Simulation summary

| Compound | System | Method | Remark | Segregation energy relative to the most stable site in bulk Mo (negative = favourable) [eV] |
|---|---|---|---|---|
| diffusion of Zn along a Σ9 (114)[1-10] symmetrical tilt grain boundary in body-centred cubic Mo | - | RPBE | the same calculation in r2SCAN missed its lab check | -0.56 |
| Zn diffusion along the Mo(110)/β-Si3N4(0001) coincidence interface | 15:2 supercell match, relative rotation 19.5°, with the strain (3.6% and 1.5%) applied to Si3N4 | RPBE | the same calculation in r2SCAN missed its lab check; an idealized interface | -0.74 |